Computed values

We ran AM05 on Al2Sc4Y6PN11 (space group P1) and found that its calculated largest Eg near the Fermi energy is 0.313 eV and its calculated energy gap between occupied and unoccupied states is 0.313 eV.
We ran r²SCAN+rVV10 on MnSnS4 (space group P2/m) and found that its net spin moment is 0.5 μB per atom.
When the point defect V_In^{0} (site 2 of 5) in Sn3In12Mg (space group P4/mmm) (32-atom simulation cell, with respect to the elemental phases) is calculated with r²SCAN, the energy of formation is 0.4 eV.
We ran SevenNet-l3i5 (machine-learned potential) on the point defect V_Sb^{0} (site 2 of 3) in BiSn2Sb3Te8 (space group Cm) (42-atom simulation cell, with respect to the elemental phases) (remark: doubtful: it includes the strain energy of another functional's geometry) and found that its energy of formation is 0.7 eV.
When a freestanding sheet of Ti2Hf2Se5Te3 (space group Pm) (3-layer slab) is calculated with r²SCAN+D3(BJ), the vacuum work function is 5.1 eV.
When the (001) facet of Ni4S (space group P-42_1c) (7.5 Å slab) is calculated with r²SCAN, the surface formation energy is 2.0 J/m^2.
When the point defect V_N^{0} in GaCa3N (space group Pm-3m) (35-atom supercell) is calculated with GGA-PBEsol, the mean density of states in a window of roughly ±0.4 eV centred on EF is 0.719 states/eV per atom.
We ran LDA on magnesium orthogermanate (space group P-3m1) and found that its heat of formation is -2.6 eV/atom.